First-principles data

At the AM05 level, WCo3 (space group No. 223) (no spin) shows a density of electronic states g(E) within roughly 0.2 eV on either side of the Fermi level of 2.245 states/eV per atom.
At the BEEF-vdW level, PtNi2 (space group P-3m1) (on the lattice of CoNi2) shows a density of electronic states g(E) within roughly 0.2 eV on either side of the Fermi level of 1.387 states/eV per atom, an avg. Fermi velocity vF of 3.174 10⁵ m/s, a near-EF spin polarization of -74.99 % and a highest spin moment of any atom of 0.675 μB.
At the LDA level, Hf6NiAs2 (space group No. 189) shows a density of electronic states g(E) within roughly 0.2 eV on either side of the Fermi level of 0.664 states/eV per atom.
At the rMS-RPBEl level, Ta2NbB6 (space group No. 166) shows a density of electronic states g(E) within roughly 0.2 eV on either side of the Fermi level of 0.328 states/eV per atom.
According to r2SCAN, Ta2Mo2AgCu3 (space group No. 99) has a density of electronic states g(E) within roughly 0.2 eV on either side of the Fermi level of 0.783 states/eV per atom.
At the PBEsol level, ZrTi2PdSi4 (space group No. 6) (+2.4% biaxial strain in the (010) plane, other dimensions held) shows a density of electronic states g(E) within roughly 0.2 eV on either side of the Fermi level of 0.464 states/eV per atom, an E_strain of 16.22 meV per atom and an avg. in-plane stress (+ = tension) of 6.879 GPa.
At the optPBE-vdW level, Mo2Ga2C (space group No. 194) (+1.6% uniaxial strain along [0001]) shows a density of electronic states g(E) within roughly 0.2 eV on either side of the Fermi level of 0.429 states/eV per atom, an E_strain of 3.164 meV per atom and a uniaxial stress (tension positive) of 3.938 GPa.
According to WC, ZrPt5Cu2 (space group No. 139) has a density of electronic states g(E) within roughly 0.2 eV on either side of the Fermi level of 0.494 states/eV per atom.